DFT results

Formula  Space group  Method  Remark  Formation energy from the elements [eV atom⁻¹]
B7NSb6  I-4m2  LDA  doubtful: it includes the strain energy of another functional's geometry  0.5